Simulation summary

According to DFT-r2SCAN, the (310) facet of NiCoCr4S8 in F-43m, no. 216 (half a layer of S termination above Cr (out of NiCoCr2), half a layer of S, half a layer of Cr2S4, half a layer of S, NiCoCr (out of NiCoCr2), half a layer of S and Cr2S4) has a mean of the two principal surface stresses (tension positive) of -0.2 N/m. According to DFT-r2SCAN, the (10-11) facet of C14 HfAl2 (half a layer of Al termination above 2 Al) has a mean of the two principal surface stresses (tension positive) of 2.4 N/m. At the DFT-r2SCAN level, the (10-10) facet of YZnGa in P63/mmc, no. 194 (half a layer of Y termination above ZnGa) shows a mean of the two principal surface stresses (tension positive) of 0.4 N/m. According to DFT-r2SCAN, the (100) surface of SrMg4Au in Pmma (ending in half a plane of Mg over Mg and SrMgAu) has a mean of the two principal surface stresses (tension positive) of 0.2 N/m. At the r2SCAN+rVV10 level, the (0001) facet of BaCaAg2Sb2 in P-3m1, no. 164 (half a layer of Ca termination above Ag) shows a mean of the two principal surface stresses (tension positive) of -0.3 N/m. According to DFT-r2SCAN, the (010) surface of ScNiSi3 in Cmmm (ending in 2 Si over Ni) has a mean of the two principal surface stresses (tension positive) of 4.3 N/m. At the DFT-r2SCAN level, the (010) facet of Hf3AlN in Cmcm, no. 63 (half a layer of Al termination above 2 Hf) shows a mean of the two principal surface stresses (tension positive) of 1.9 N/m. According to DFT-r2SCAN, the (101) facet of AgTaO3 in P4/mbm, no. 127 (O termination above AgTaO) has a mean of the two principal surface stresses (tension positive) of -0.5 N/m. At the r2SCAN+U level, the (331) facet of InWO4 in Cmmm, no. 65 (O termination above InWO2) shows a mean of the two principal surface stresses (tension positive) of 0.3 N/m. At the DFT-r2SCAN level, the (010) facet of Sc3AsSe2 in Immm, no. 71 (Sc3AsSe2 termination above Sc3AsSe2) shows a mean of the two principal surface stresses (tension positive) of 2.1 N/m. At the DFT-r2SCAN level, the (010) facet of Y5ZrN6 in C2/m, no. 12 (Y2N2 termination above YZrN2) shows a mean of the two principal surface stresses (tension positive) of 0.5 N/m. According to DFT-r2SCAN, the (103) surface of Ba2ScO4 in I4/mmm (ending in half a plane of O over Ba) has a mean of the two principal surface stresses (tension positive) of -0.3 N/m. At the DFT-r2SCAN level, the (010) facet of double perovskite La2MgIrO6 (2 O termination above La) shows a mean of the two principal surface stresses (tension positive) of 1.6 N/m. At the DFT-r2SCAN level, the (001) facet of TiGeSi in C2/c, no. 15 (TiGeSi termination above TiGeSi) shows a mean of the two principal surface stresses (tension positive) of 2.0 N/m. According to DFT-r2SCAN, the (100) facet of MoRu6Al5 in Immm, no. 71 (MoRu6Al5 termination above MoRu6Al5) has a mean of the two principal surface stresses (tension positive) of 3.4 N/m. At the DFT-r2SCAN level, the (001) surface of MoSi2-type Zr2Pd in I4/mmm (ending in half a plane of Pd over Zr) shows a mean of the two principal surface stresses (tension positive) of 1.0 N/m. At the DFT-r2SCAN level, the (001) surface of Ba3Bi2O7 in I4/mmm (ending in O over Ba) shows a mean of the two principal surface stresses (tension positive) of 1.0 N/m. According to r2SCAN+rVV10, the (102) facet of Zn2TeSe in I-42d, no. 122 (Zn termination above Zn2Te2Se2) has a mean of the two principal surface stresses (tension positive) of 0.4 N/m. At the DFT-r2SCAN level, the (100) surface of Zr2Pd2Au in Cmcm (ending in half a plane of Au over Zr) shows a mean of the two principal surface stresses (tension positive) of 1.8 N/m. At the DFT-r2SCAN level, the (10-11) facet of hexagonal FeGe (half a layer of Fe termination above Ge) shows a mean of the two principal surface stresses (tension positive) of 1.2 N/m. At the DFT-r2SCAN level, the (10-10) facet of C14 TiZn2 (Ti2Zn termination above 2 Zn) shows a mean of the two principal surface stresses (tension positive) of 1.3 N/m. At the DFT-r2SCAN level, the (100) facet of VPt8 in I4/mmm, no. 139 (Pt termination above 2 Pt) shows a mean of the two principal surface stresses (tension positive) of 3.2 N/m. According to r2SCAN+U, the (010) surface of Y2V2O7 in P-1 (ending in O over O and YV) has a mean of the two principal surface stresses (tension positive) of 0.1 N/m. According to DFT-r2SCAN, the (100) facet of W2C in Pnnm, no. 58 (half a layer of C termination above W) has a mean of the two principal surface stresses (tension positive) of 2.2 N/m. At the DFT-r2SCAN level, the (011) facet of Y5ScIn6 in Immm, no. 71 (half a layer of Y termination above In, Y and In) shows a mean of the two principal surface stresses (tension positive) of 1.2 N/m. According to r2SCAN+rVV10, the (100) surface of Nd2BiN in P4/nmm (ending in Nd2BiN over Nd2BiN) has a mean of the two principal surface stresses (tension positive) of 1.5 N/m. At the DFT-r2SCAN level, the (001) facet of La4IrPtAu2 in P2/m, no. 10 (half a layer of Au termination above 2 La) shows a mean of the two principal surface stresses (tension positive) of 0.2 N/m. According to DFT-r2SCAN, the (100) surface of ScTaRu2 in P4/mmm (ending in half a plane of Ru over ScTa) has a mean of the two principal surface stresses (tension positive) of 2.2 N/m. According to DFT-r2SCAN, the (110) surface of MnPtSb in F-43m (ending in MnPtSb over MnPtSb) has a mean of the two principal surface stresses (tension positive) of 1.0 N/m. According to DFT-r2SCAN, the (101) facet of LaMgSi2 in I41/amd, no. 141 (La termination above Mg, La and Si) has a mean of the two principal surface stresses (tension positive) of 0.8 N/m. According to DFT-r2SCAN, the (0001) surface of Hf5S8 in R-3m (ending in half a plane of Hf over 4 S) has a mean of the two principal surface stresses (tension positive) of -0.7 N/m. At the DFT-r2SCAN level, the (0001) facet of Mg2Pd3Cu in P-3m1, no. 164 (half a layer of Pd termination above Mg) shows a mean of the two principal surface stresses (tension positive) of 1.4 N/m.